Within r2SCAN, a Ga atom (bonded to 4 O; 3.00 Å from the defect) at interstitial H (charge -1; as H on metal; nearest metals Zn at 1.7 Å, Zn at 1.7 Å, Ga at 2.6 Å, Ga at 3.0 Å and Zn at 3.4 Å) in amorphous Ga-Zn-O with Ga:Zn = 1:1 (remark: not checked against measurements; a learned potential made the glass; the structure isn't a minimum in HSE06; usually not the lowest form at this charge; without the cell's charged background, about 0.2 eV higher per unit of positive charge; with the core hole its sign may differ) is found to have an initial-state ΔBE(Ga 1s) vs. the Ga mean in the defect-free film of 0.40 eV and an initial-state Ga 1s core-level binding energy shift relative to the same atom in the defect-free structure of -0.02 eV.

A Ga atom (bonded to 4 O; 2.92 Å from the defect) at interstitial H (charge -1; as a hydroxyl; nearest metals Ga at 2.2 Å, Ga at 2.2 Å, Zn at 2.4 Å, Ga at 2.9 Å and Ga at 3.1 Å) in amorphous Ga-Zn oxide (Ga:Zn = 2:1) was studied in r2SCAN (remark: not checked against measurements; a learned potential made the glass; metals trap two of the electrons; without the cell's charged background, about 0.2 eV higher per unit of positive charge; with the core hole its sign may differ), where its initial-state ΔBE(Ga 1s) vs. the Ga mean in the defect-free film equals 0.02 eV and its initial-state Ga 1s core-level binding energy shift relative to the same atom in the defect-free structure equals 0.00 eV.